Calculated properties

When the reaction Co(tmeda)Cl2* → Co(CH3N(CH2)CH2CH2N(CH3)CH3)Cl2* + H* on Co/Si-terminated CoSi(100) precovered with 2.6 N(CH3)2 per nm² (1.56 nm² cell, tmeda: tetramethylethylenediamine) is calculated with rev-vdW-DF2 (remark: this method missed its lab check on clean surfaces' barriers; the barrier may be far too high, as the path may not begin at the reactant's lowest pose; any barrier to entering the layer is left out), the E_a,app (from the gas-phase reactant) is -0.65 eV.